Calculated properties

WAl (P4/nmm) / WC / electronic DOS in a window of about ±0.2 eV centered on the Fermi energy 0.474 states/eV per atom / mean carrier speed at the Fermi energy 4.576 10⁵ m/s
CaCuSi3 (I4mm, tetragonal) / HSE06 / electronic DOS in a window of about ±0.2 eV centered on the Fermi energy 0.179 states/eV per atom
Ni3Cu2Ge (Cmmm, orthorhombic) / HSE06 / electronic DOS in a window of about ±0.2 eV centered on the Fermi energy 0.263 states/eV per atom / Voigt–Reuss–Hill shear modulus 67.95 GPa / E_Hill 180.0 GPa / ν_VRH 0.325 / longitudinal wave speed c_L in a polycrystal 5.349 km/s / S-wave velocity of the polycrystalline material 2.726 km/s
Ga2Al2N3Sb (C2, monoclinic) / PBEsol / electronic DOS in a window of about ±0.2 eV centered on the Fermi energy 0.056 states/eV per atom / Voigt–Reuss–Hill shear modulus 64.13 GPa / E_Hill 164.4 GPa / ν_VRH 0.282 / longitudinal wave speed c_L in a polycrystal 6.356 km/s / S-wave velocity of the polycrystalline material 3.503 km/s
Y2SiAlC (P4/mmm) / WC / electronic DOS in a window of about ±0.2 eV centered on the Fermi energy 0.482 states/eV per atom
GeSi6C (P-42m, tetragonal), same cell size and shape as SnSi6C / rMGGAC / electronic DOS in a window of about ±0.2 eV centered on the Fermi energy 0.015 states/eV per atom
TaNbRu4Pt2 (I4/mmm, tetragonal) / r2SCAN / electronic DOS in a window of about ±0.2 eV centered on the Fermi energy 0.730 states/eV per atom
Ta2TiB6 (P6/mmm) / r2SCAN / electronic DOS in a window of about ±0.2 eV centered on the Fermi energy 0.241 states/eV per atom
La2NiGa (R3m, rhombohedral) / r2SCAN / electronic DOS in a window of about ±0.2 eV centered on the Fermi energy 0.984 states/eV per atom / mean carrier speed at the Fermi energy 2.457 10⁵ m/s / direction-averaged ω_p 2.815 eV / ab-plane unscreened plasma frequency 2.864 eV / c-axis Drude plasma frequency 2.714 eV / direction-averaged ρλ 16.02 10⁻¹⁶ Ω m²
AgCu2SbSe4 (I-42m, tetragonal) / mTASK / electronic DOS in a window of about ±0.2 eV centered on the Fermi energy 0.065 states/eV per atom
TaV2 (I4/mmm, tetragonal) / SCAN+rVV10 / electronic DOS in a window of about ±0.2 eV centered on the Fermi energy 1.425 states/eV per atom / mean carrier speed at the Fermi energy 3.743 10⁵ m/s
BaMgPd2Zn2 (P-3m1, trigonal), +1% (11-20) biaxial strain, out-of-plane dimension fixed / WC / electronic DOS in a window of about ±0.2 eV centered on the Fermi energy 0.412 states/eV per atom / E_strain 1.736 meV/atom / average in-plane stress (tensile positive) 1.252 GPa
Hf2AuB2 (Cmmm, orthorhombic) / HISS / electronic DOS in a window of about ±0.2 eV centered on the Fermi energy 0.310 states/eV per atom
TaWSe2Te2 (P3m1) / r2SCAN+rVV10 / electronic DOS in a window of about ±0.2 eV centered on the Fermi energy 0.475 states/eV per atom
TaCr2 (Fd-3m, cubic), uniaxially strained by -2% along [111] / LAK / electronic DOS in a window of about ±0.2 eV centered on the Fermi energy 0.783 states/eV per atom / E_strain 4.728 meV/atom / uniaxial stress (tension positive) -5.280 GPa
antiperovskite Sc3InN, uniaxially strained by -3.6% along [110] / optB88-vdW / electronic DOS in a window of about ±0.2 eV centered on the Fermi energy 0.474 states/eV per atom / E_strain 15.59 meV/atom / uniaxial stress (tension positive) -7.978 GPa